DFT results

L12 FePd3 (Pm-3m, No. 221), (111) slab, 4.4 Å film
functional: DFT-PBEsol
vacuum work function: 5.14 eV

cubic Co4NbTa (F-43m, No. 216)
functional: DFT-PBEsol
electronic DOS in a window of about ±0.4 eV centered on the Fermi energy: 1.452 states/eV per atom
spin polarization P close to the Fermi level: -5.15 %

trigonal AuPdSn2 (P-3m1, No. 164), (11-20) slab, 4.2 Å film
functional: DFT-PBEsol
electronic DOS in a window of about ±0.2 eV centered on the Fermi energy: 0.400 states/eV per atom

tetragonal BaCa2OPb (P4/mmm, No. 123)
functional: SevenNet-l3i5 (machine-learned potential)
E_f: -1.41 eV atom⁻¹

orthorhombic Mo3Si8W (Immm, No. 71), (010) slab, 11.7 Å film
functional: r2SCAN+rVV10
remark: doubtful: it includes the strain energy of another functional's geometry
E_surf: 2.81 J/m2

L11 PdPt
functional: EAM (force field)
cell volume per atom: 14.7 Å³/atom

TiTa3C3 (R3m), (11-20) surface, 7.7 Å film
functional: DFT-PBE
electronic DOS in a window of about ±0.2 eV centered on the Fermi energy: 0.579 states/eV per atom

tetragonal CuS4ScZn2 (I-42m, No. 121)
functional: DFT-PBEsol
E_f: -0.98 eV atom⁻¹